amorphous TiO$_{2}$ surface with an OH density of 4.1 nm⁻², reaction O-H* + TiCl4 → O-TiCl3* + HCl at a full inhibitor layer of aniline (bound by aniline + OH* → C6H6N* + H2O; 2.7 per nm²), less one molecule per cell,, 1.46 nm² supercell, gas pressure 10 Pa by transition-state theory on rev-vdW-DF2//r2SCAN+rVV10 (remark: not checked against measurements; one patch of a glass that a learned potential made; with estimated vibrations) → base-10 logarithm of the per-site net rate in s⁻¹ at 150 °C, assuming no competing reactions 3.1, base-10 logarithm of the per-site net rate in s⁻¹ at 250 °C, assuming no competing reactions 4.2, base-10 logarithm of the per-site net rate in s⁻¹ at 350 °C, assuming no competing reactions 4.2
gas-phase reaction TeH(NEt2) → Te + HNEt2 by CCSD(T)//PBE0-D3(BJ) (remark: not checked against measurements; spin-orbit coupling is treated only roughly) → ΔH_298K for the reaction 51.3 kJ mol⁻¹